Calculated properties

1. Al2 As2 Ga2 P1 Sb1 in Cm: rev-vdW-DF2 (remark: doubtful: it includes the strain energy of another functional's geometry) ΔH$_{mix}$ relative to Ga$_4$PAs$_2$Sb (Cm) and Al$_4$PAs$_2$Sb (Cm) 12.22 meV per atom